DFT results

When the (001) surface of Mo12NiSi3 (Pmmm) is calculated with r²SCAN (remark: on the Mo2Si side of (001), with the saddle 0.69 eV below the gas), the barrier to splitting gaseous NH3 in r2SCAN is 0.00 eV.
We ran r²SCAN on the (010) surface of ZrBi (Cmcm) (remark: on (010), with the saddle 0.61 eV below the gas) and found that its barrier to splitting gaseous NH3 in r2SCAN is 0.00 eV.
We ran r²SCAN on the (01-12) surface of Ti8C4O3 (R-3m) (remark: on the Ti4C2O side of (01−12), with the saddle 0.14 eV below the gas) and found that its barrier to splitting gaseous NH3 in r2SCAN is 0.00 eV.
We ran r²SCAN on tetragonal Hf3Sb (110) (I-4) (remark: on (110), with the saddle 0.68 eV below the gas) and found that its barrier to splitting gaseous NH3 in r2SCAN is 0.00 eV.
When the (112) surface of Hf2Cu2Ga3 (Cmcm) is calculated with r²SCAN (remark: on (112), with the saddle 0.40 eV below the gas), the barrier to splitting gaseous NH3 in r2SCAN is 0.00 eV.
When tetragonal GdMn2Ge2 (001) (I4/mmm) is calculated with r²SCAN (remark: on the Gd side of (001), N next to Gd, H to Gd and Ge), the barrier to splitting gaseous NH3 in r2SCAN is 0.22 eV, the barrier to splitting adsorbed NH3 in r2SCAN is 1.05 eV and the transition-state energy for splitting NH3 in r2SCAN is 0.222 eV.
We ran r²SCAN on orthorhombic Ti4ZnN2 (130) (Cmcm) (remark: on (130), with the saddle 0.56 eV below the gas) and found that its barrier to splitting gaseous NH3 in r2SCAN is 0.00 eV.
We ran r²SCAN on orthorhombic Sc3Se (031) (Pnma) (remark: on (031), with the saddle 0.70 eV below the gas) and found that its barrier to splitting gaseous NH3 in r2SCAN is 0.00 eV.
We ran r²SCAN on the (101) surface of SrZnIn3 (I4mm) (remark: on the Sr side of (101), N next to Sr, H to In and Sr) and found that its barrier to splitting gaseous NH3 in r2SCAN is 0.33 eV, its barrier to splitting adsorbed NH3 in r2SCAN is 1.08 eV, its transition-state energy for splitting NH3 in r2SCAN is 0.331 eV and its energy of NH3's fragments side by side in r2SCAN is -0.58 eV.
We ran r²SCAN on tetragonal TiTa2Nb2 (110) (I4/mmm) (remark: on (110), with the saddle 0.59 eV below the gas) and found that its barrier to splitting gaseous NH3 in r2SCAN is 0.00 eV.
We ran r²SCAN on trigonal Ca9Sn3O2 (01-12) (P-3m1) (remark: on (01−12), with the saddle 0.39 eV below the gas) and found that its barrier to splitting gaseous NH3 in r2SCAN is 0.00 eV.
We ran r²SCAN on tetragonal Ti2Ta2Ni2C (101) (I-4m2) (remark: on the Ta side of (101), with the saddle 0.85 eV below the gas) and found that its barrier to splitting gaseous NH3 in r2SCAN is 0.00 eV.
When tetragonal Zr2ZnIn3 (116) (I41md) is calculated with r²SCAN (remark: on the first side of (116), with the saddle 0.18 eV below the gas), the barrier to splitting gaseous NH3 in r2SCAN is 0.00 eV.
We ran r²SCAN on hexagonal Hf2NiAsP (0001) (P63/mmc) (remark: on (0001), with the saddle 0.52 eV below the gas) and found that its barrier to splitting gaseous NH3 in r2SCAN is 0.00 eV.
When orthorhombic CaNiAl4 (010) (Cmcm) is calculated with r²SCAN (remark: on (010), with the saddle 0.21 eV below the gas), the barrier to splitting gaseous NH3 in r2SCAN is 0.00 eV.
When the (130) surface of Ti3SnO (Cmcm) is calculated with r²SCAN (remark: on (130), with the saddle 0.41 eV below the gas), the barrier to splitting gaseous NH3 in r2SCAN is 0.00 eV.
We ran r²SCAN on the (110) surface of Fe2CoAl4 (I4/mmm) (remark: on the CoAl2 side of (110), with the saddle 0.12 eV below the gas) and found that its barrier to splitting gaseous NH3 in r2SCAN is 0.00 eV.
When tetragonal La2Al2Sn (201) (P4/mbm) is calculated with r²SCAN (remark: on (201), with the saddle 0.06 eV below the gas), the barrier to splitting gaseous NH3 in r2SCAN is 0.00 eV.
We ran r²SCAN on the (10-12) surface of Zr2TiN3 (P-3m1) (remark: on (10−12), with the saddle 0.05 eV below the gas) and found that its barrier to splitting gaseous NH3 in r2SCAN is 0.00 eV.
When tetragonal Ti4NbN5 (001) (I4/m) is calculated with r²SCAN (remark: on (001), N next to Nb, H to N and Nb), the barrier to splitting gaseous NH3 in r2SCAN is 0.10 eV, the barrier to splitting adsorbed NH3 in r2SCAN is 0.93 eV and the transition-state energy for splitting NH3 in r2SCAN is 0.1 eV.
We ran r²SCAN on the (010) surface of DyGa (Cmcm) (remark: on (010), with the saddle 0.13 eV below the gas) and found that its barrier to splitting gaseous NH3 in r2SCAN is 0.00 eV.
We ran r²SCAN on the (11-20) surface of Hf2CBi (P63/mmc) (remark: on (11−20), with the saddle 0.78 eV below the gas) and found that its barrier to splitting gaseous NH3 in r2SCAN is 0.00 eV.
We ran r²SCAN on tetragonal YScZn (001) (P4/nmm) (remark: on (001), with the saddle 0.08 eV below the gas) and found that its barrier to splitting gaseous NH3 in r2SCAN is 0.00 eV.
When a (100) slab of cubic strontium ferrate(IV) is calculated with r²SCAN (remark: on the FeO2 side of (100), with the saddle 0.32 eV below the gas), the barrier to splitting gaseous NH3 in r2SCAN is 0.00 eV.